Crystal & Case & Functional & Remark & Result \\
\hline
hydroxylated (0001) surface of α-Al2O3 with a bridging OH density of 15.3 nm⁻² & C atom (in a molecule with no bond to the surface; bonded to 3 H and C; one of 3 alike) of intact adsorbed (2,4-dimethylpentadienyl)(ethylcyclopentadienyl)ruthenium, surface coverage 0.73 nm⁻² & r²SCAN ΔSCF on r²SCAN+rVV10 geometries & its lab check passed, but had no case like this & C 1s core ionization energy (relative to the vacuum level of the surface with no adsorbate, calibrated using one experimental peak) 289.59 eV \\
(101) face of alpha-cristobalite SiO2 carrying 4.9 hydroxyls per square nanometre as single silanols & C atom (bonded to H, 2 C and Ga; one of 3 alike) of intact adsorbed Ga(iPr)3, surface coverage 0.61 nm⁻² & PBEsol ΔSCF on r²SCAN+rVV10 geometries & its lab check passed, but had no case like this & C 1s core ionization energy (relative to the vacuum level of the surface with no adsorbate, calibrated using one experimental peak) 288.92 eV \\
hydroxyl-covered monoclinic HfO2(001) with a bridging OH density of 7.6 × 10¹⁴ cm⁻² & C atom (in C7H11HfN; bonded to 3 H and N; one of 2 alike) of the adsorbed product of the step O-H* + O-Hf(C5H5)(NMe2)2* → (O)2Hf(C5H5)(NMe2)* + HNMe2 (earlier: HfCp(NMe2)3 binds at O-H and loses NMe2 as HNMe2), surface coverage 0.95 nm⁻² & PBEsol ΔSCF on r²SCAN+rVV10 geometries & its lab check passed, but had no case like this; the product may have lower forms & C 1s core ionization energy (relative to the vacuum level of the surface with no adsorbate, calibrated using one experimental peak) 290.18 eV \\
bare TiO2 anatase (101) surface & C atom (bonded to O and Co; one of 2 alike) of intact adsorbed CoCp(CO)2, surface coverage 0.86 nm⁻² & HSE06 ΔSCF on r²SCAN+rVV10 geometries & its lab check passed, but had no case like this; less sure, as electrons probably drifted into a level that the hole pulls down & C 1s core ionization energy (relative to the vacuum level of the surface with no adsorbate, calibrated using one experimental peak) 293.13 eV \\
bare Ru(0001) surface & C atom (bonded to H, O and 2 C; C-O 1.42 Å, C-C 1.52 Å) of intact adsorbed Hf(OiPr)4, surface coverage 0.63 nm⁻² & r²SCAN ΔSCF on r²SCAN+rVV10 geometries & its lab check passed, but had no case like this; a charge-transfer final state, so the main line may lie higher & E_B(C 1s) (E_F = 0, calibrated to one experimental line) 286.39 eV \\